Simulation summary

Q: What does r2SCAN give for interstitial nickel atom at a 90° Shockley partial dislocation in cubic Si (Fd-3m) (Burgers vector 1/6⟨112⟩, line along ⟨110⟩, glide plane (111), core structure: glide set, with the single-period reconstruction, one defect per 15.4 Å of line) (remark: this method missed its lab check; the clean core has a lower form, which was corrected for)?
A: The dislocation binding energy of the defect with charge 0, positive if attractive is 0.66 eV.

Q: What does dielectric-dependent r2SCAN hybrid on r2SCAN geometries give for B_Si substitutional defect at a 90° Shockley partial with Si core in cubic SiC (F-43m) (Burgers vector 1/6⟨112⟩, line along ⟨110⟩, glide plane (111), core structure: glide set, with the double-period reconstruction, one defect per 12.3 Å of line) (remark: the same calculation in r2SCAN missed its lab check in Si)?
A: The binding energy to the dislocation (positive = attractive) for a mid-gap Fermi level, charge state +1 at the core and -1 in the bulk is 1.99 eV.

Q: What does HSE06 on r2SCAN geometries give for substitutional Cu on the Zn site at the Se-core 30° Shockley partial in cubic ZnSe (F-43m) (dislocation with b = 1/6⟨112⟩ and u = ⟨110⟩ on the (111) slip plane, lowest-energy core found, one defect per 16.0 Å of dislocation) (remark: the same calculation in r2SCAN missed its lab check in Si; the core shifts or is rebuilt, so it depends on the defects' spacing; includes the potential of a charged line, which depends on the cell)?
A: The dislocation binding energy of the defect with charge -1, positive if attractive is -0.23 eV.

Q: What does r2SCAN on PBEsol geometries give for V on Ta's site at the 1/2⟨111⟩ 71° mixed dislocation in Ta (Im-3m) (Burgers vector 1/2⟨111⟩, line along ⟨111⟩, glide plane (110), one defect per 8.5 Å of line) (remark: this method missed its lab check)?
A: The dislocation binding energy Eb (Eb > 0 means attraction) is 0.53 eV.